C$_2$H$_5$IN$_6$PbS (P2$_1$/c)
functional: r2SCAN+rVV10
N 2p PDOS per atom integrated over occupied states: 3.6
occupied N 2p band center relative to the valence band maximum: -5.96 eV
H 1s PDOS per atom integrated over occupied states: 0.5
occupied H 1s band center relative to the valence band maximum: -8.05 eV
S 3p PDOS per atom integrated over occupied states: 4.3
occupied S 3p band center relative to the valence band maximum: -2.17 eV

ScZr$_2$NiAg$_2$Al$_3$ (Amm2)
functional: r2SCAN
Sc 3d PDOS per atom integrated over occupied states: 1.8
DOS-weighted average of E − E$_F$ over occupied Sc 3d states: -1.80 eV
Zr 4d PDOS per atom integrated over occupied states: 3.1
DOS-weighted average of E − E$_F$ over occupied Zr 4d states: -1.84 eV
Ni 3d PDOS per atom integrated over occupied states: 8.8
DOS-weighted average of E − E$_F$ over occupied Ni 3d states: -2.34 eV

Ce$_3$NiPt$_2$InSn$_2$ (Amm2)
functional: r2SCAN
Pt 5d PDOS per atom integrated over occupied states: 8.9
DOS-weighted average of E − E$_F$ over occupied Pt 5d states: -3.57 eV
In 5s PDOS per atom integrated over occupied states: 1.1
DOS-weighted average of E − E$_F$ over occupied In 5s states: -5.63 eV
In 5p PDOS per atom integrated over occupied states: 2.1
DOS-weighted average of E − E$_F$ over occupied In 5p states: -2.43 eV

Mg$_5$In$_4$ (I4/mmm)
functional: r2SCAN
In 5s PDOS per atom integrated over occupied states: 1.5
DOS-weighted average of E − E$_F$ over occupied In 5s states: -5.27 eV
In 5p PDOS per atom integrated over occupied states: 2.7
DOS-weighted average of E − E$_F$ over occupied In 5p states: -3.07 eV

LuOBr (P4/nmm)
functional: r2SCAN+rVV10
Br 4p PDOS per atom integrated over occupied states: 5.4
occupied Br 4p band center relative to the valence band maximum: -1.51 eV

Y$_{10}$Ge$_3$Si$_3$ (P-62m)
functional: r2SCAN
Y 4d PDOS per atom integrated over occupied states: 2.0
DOS-weighted average of E − E$_F$ over occupied Y 4d states: -1.87 eV
Ge 4s PDOS per atom integrated over occupied states: 1.4
DOS-weighted average of E − E$_F$ over occupied Ge 4s states: -8.42 eV
Ge 4p PDOS per atom integrated over occupied states: 3.2
DOS-weighted average of E − E$_F$ over occupied Ge 4p states: -2.15 eV

CePdF$_6$ (P-31c)
functional: r2SCAN
Ce 5d PDOS per atom integrated over occupied states: 1.1
occupied Ce 5d band center relative to the valence band maximum: -4.20 eV
Ce 4f PDOS per atom integrated over occupied states: 0.8
occupied Ce 4f band center relative to the valence band maximum: -2.66 eV
Pd 4d PDOS per atom integrated over occupied states: 8.2
occupied Pd 4d band center relative to the valence band maximum: -1.53 eV

EuRhGe$_3$ (I4mm)
functional: r2SCAN
Ge 4s PDOS per atom integrated over occupied states: 1.4
DOS-weighted average of E − E$_F$ over occupied Ge 4s states: -8.53 eV
Ge 4p PDOS per atom integrated over occupied states: 2.5
DOS-weighted average of E − E$_F$ over occupied Ge 4p states: -3.36 eV

TaHfLaN3 (P2_1/m)
functional: r2SCAN
La 5d PDOS per atom integrated over occupied states: 1.7
DOS-weighted average of E − E$_F$ over occupied La 5d states: -3.56 eV
La 4f PDOS per atom integrated over occupied states: 0.3
DOS-weighted average of E − E$_F$ over occupied La 4f states: -2.57 eV
Hf 5d PDOS per atom integrated over occupied states: 2.2
DOS-weighted average of E − E$_F$ over occupied Hf 5d states: -3.81 eV

YMg14Ni (Amm2)
functional: r2SCAN
Y 4d PDOS per atom integrated over occupied states: 3.0
DOS-weighted average of E − E$_F$ over occupied Y 4d states: -1.41 eV
Ni 3d PDOS per atom integrated over occupied states: 9.1
DOS-weighted average of E − E$_F$ over occupied Ni 3d states: -1.39 eV

La$_4$OsBr$_4$ (C2/c)
functional: r2SCAN+rVV10
La 5d PDOS per atom integrated over occupied states: 2.0
occupied La 5d band center relative to the valence band maximum: -2.24 eV
La 4f PDOS per atom integrated over occupied states: 0.2
occupied La 4f band center relative to the valence band maximum: -2.18 eV
Os 5d PDOS per atom integrated over occupied states: 6.8
occupied Os 5d band center relative to the valence band maximum: -2.07 eV

AuTi4N2S (P-6m2)
functional: r2SCAN
Au 5d PDOS per atom integrated over occupied states: 9.6
DOS-weighted average of E − E$_F$ over occupied Au 5d states: -4.72 eV
Ti 3d PDOS per atom integrated over occupied states: 2.7
DOS-weighted average of E − E$_F$ over occupied Ti 3d states: -2.91 eV
N 2p PDOS per atom integrated over occupied states: 4.2
DOS-weighted average of E − E$_F$ over occupied N 2p states: -5.62 eV

TlLaTiO4 (P4/nmm)
functional: r2SCAN+rVV10
La 4f PDOS per atom integrated over occupied states: 0.2
occupied La 4f band center relative to the valence band maximum: -1.45 eV
Ti 3d PDOS per atom integrated over occupied states: 2.0
occupied Ti 3d band center relative to the valence band maximum: -3.29 eV
O 2p PDOS per atom integrated over occupied states: 4.8
occupied O 2p band center relative to the valence band maximum: -2.16 eV

KAc(CN$_2$)$_2$ (I422)
functional: r2SCAN
C 2p PDOS per atom integrated over occupied states: 1.9
occupied C 2p band center relative to the valence band maximum: -4.43 eV
N 2p PDOS per atom integrated over occupied states: 3.9
occupied N 2p band center relative to the valence band maximum: -2.64 eV

C$_{26}$H$_{36}$NiO$_4$P$_2$ (P-1)
functional: r2SCAN+rVV10
Ni 3d PDOS per atom integrated over occupied states: 8.4
occupied Ni 3d band center relative to the valence band maximum: -2.12 eV
H 1s PDOS per atom integrated over occupied states: 0.6
occupied H 1s band center relative to the valence band maximum: -6.49 eV
C 2p PDOS per atom integrated over occupied states: 2.9
occupied C 2p band center relative to the valence band maximum: -5.98 eV

AgCoPdO4 (Imma)
functional: r2SCAN+U
Ag 4d PDOS per atom integrated over occupied states: 9.7
occupied Ag 4d band center relative to the valence band maximum: -2.11 eV
Co 3d PDOS per atom integrated over occupied states: 7.2
occupied Co 3d band center relative to the valence band maximum: -2.49 eV
Pd 4d PDOS per atom integrated over occupied states: 8.0
occupied Pd 4d band center relative to the valence band maximum: -3.95 eV